compound & symmetry & case & method & remark & result \\
\hline
supported Au_3 on the bare CoSi$_{2}$(111) surface terminated by the Si-Co-Si trilayer & - & without surface reaction & RPBE & the same calculation in r2SCAN+rVV10 missed its lab check & total energy difference, heaped or upright configuration minus flat-lying configuration 0.18 eV \\
MFM capacitor at V = 0 (film: Pca21 Hf$_{0.5}$Zr$_{0.5}$O$_{2}$ (111), both electrodes: Ru (0001)) & - & 6 cation planes thick, ordered alloy, hcp Ru strained to fit the film, single domain, polarization counted from cubic fluorite, with Ga in place of all the outermost cations and 1/2 O removed for each outermost cation at its top interface, at the bottom electrode & PBEsol with a finer k-mesh on r²SCAN+rVV10 geometries & the same calculation in r2SCAN+rVV10 missed its lab check; an interface reacted; includes any change in the interface's bonding & switching-induced shift of the electron injection barrier (P away from minus toward the electrode) -0.13 eV \\
α-cristobalite SiO2(101) with 4.9 single silanols per nm² & - & C atom (in C4H10InO3; bonded to 2 H, C and In) of the adsorbed product of the step O-InEt2* + O3 → O-InEt(OOOEt)* (earlier: InEt3 binds at O-H and loses Et as C2H6), coverage 0.61 per nm² & HSE06 ΔSCF on r²SCAN+rVV10 geometries & its lab check passed, but had no case like this; the product may have lower forms & C 1s BE (vs. E$_{vac}$ of the adsorbate-free surface, one-point calibration to experiment) 290.03 eV \\
near-interface Ge dangling-bond defect backed by one Ge and two Si at SiO$_{2}$ on relaxed Si$_{0.5}$Ge$_{0.5}$(001) & - & 1.4 Å into the Si0.5Ge0.5 from interface 1, total charge 0, reaction: Ge-Cl + H2O → Ge-OH + HCl & r²SCAN+rVV10 & one path at one site in one model; an end point may not be fully relaxed; not checked against measurements & energy of the initial state with respect to a lone neutral passivated site and a free H$_{2}$O molecule -0.18 eV; E$_{FS}$ relative to isolated neutral passivated site + H$_{2}$O(g) 0.59 eV \\
monoclinic ZrO2 & P21/c & As on O's site, on the O site with 3 Zr neighbours at a mean 2.09 Å, net spin 0 μB at charge +5 and 1 μB at charge +4, in a metastable form at charge +4 & r2SCAN meta-GGA & it has rearranged away from the named sites; one charge is never the lowest (negative U); the host also self-traps holes; such energies were too low in their lab check & vertical photoionization energy for hole emission from charge state +5 3.02 eV \\
reaction IrCp(CO)2(g) + 5/2 NH3(g) → Ir(s) + 5/2 C2H4(g) + 2 CO(g) + 5/4 H2(g) + 5/4 N2(g) & - & - & rev-vdW-DF2 & this method missed its lab check, putting depositions too far uphill & reaction energy (electronic) 3.16 eV; reaction Gibbs energy at 200 °C with all gaseous species at partial pressures of 1 bar 0.21 eV; reaction Gibbs energy at 300 °C with all gaseous species at partial pressures of 1 bar -0.30 eV; reaction Gibbs energy at 400 °C with all gaseous species at partial pressures of 1 bar -0.81 eV \\
exchange reaction RhCl3(g) + GeH4(g) → RhHCl2(g) + GeH3Cl(g) & - & - & CCSD(T)//ωB97X-D3(BJ) & not checked against measurements; a ground state's spin is unsure; a lower saddle may exist; its basis overbinds saddles with such heavy atoms, so the barrier is probably too low & enthalpy of the singlet transition state for step 2 of 2 relative to the separated reactants at 298 K -91.1 kJ mol⁻¹ \\
clean Mo(110) & - & band of the symmetric Mo-C stretch of CH bonded to two C and two Mo (mixed with the Mo-C stretch of CH bonded to two C and Mo; skeletal bend at CH bonded to two C and two Mo; one mode per cell) at the reacting site before the step C5H5* → C5H4* + H* (earlier: Cp is adsorbed alone), cell covering 1.1 square nanometres & r²SCAN+rVV10 & such values missed their lab check in r2SCAN+rVV10 & harmonic frequency 356 cm-1; harmonic frequency with H replaced by D 348 cm-1 \\
SiCl4 adsorbed on Si-terminated MnP-type RhSi(011) (axes b < a < c) precovered with 10.1 F per nm² & - & 1.58 nm² cell & rev-vdW-DF2 & the surface itself rearranges; the layer rearranges into a lower form than its reference; the layer has a lower arrangement that the search missed; may include a further rebuilding of the surface & r$_{max}$(Cl–Si), adsorbate-internal bonds 2.09 Å \\
clean InN(000$\bar{1}$)-(2×2) with In adatoms & - & reaction AlCl3(g) → AlCl2* + Cl* (dissociative adsorption; AlCl2 goes to the N rest atom and Cl to the In adatom) at an adatom and the nearest rest atom (bare In and bare N), cell cross-section 1.30 nm² parallel to the surface & rev-vdW-DF2//r²SCAN+rVV10 & not checked against measurements & reactant adsorption energy (negative if bound) -3.82 eV; reaction energy relative to the separated reactants -3.77 eV \\
amorphous HfO2 with 6.7 OH per nm², then modified (added HF: 1.7 per nm²) & - & recoil ejection of HfF(OH) from the surface, HfF(OH) with 4 Hf-O bonds to the surface given a translational kick straight out along the normal, its Hf starting 2.06 Å under the highest atom, in a 1.19 nm² cell at 0 K & PBEsol on r²SCAN geometries & not checked against measurements; a learned potential made the glass & unrelaxed binding energy of HfF(OH) (cost of removal as a neutral unit, all atoms fixed) 15.64 eV \\
fluorinated wurtzite ZnO(10$\bar{1}$0) (F coverage 11.9 nm⁻²) & - & Si atom (in Cl3Si; bonded to 3 Cl, and to O of the surface) of reacted SiCl4 (split into Cl3Si (on O) and Cl (on Zn)), coverage = 0.75/nm2 & r²SCAN on r²SCAN+rVV10 geometries & the surface is metastable, as it has a lower form; other products may be lower & ground-state Bader charge of Si 2.99 e; Bader charge on Si in the core-hole state, including the charge of the hole 2.63 e; increase in the adsorbate's Bader electron population with the core hole (an overestimate of the charge transfer) 0.32 \\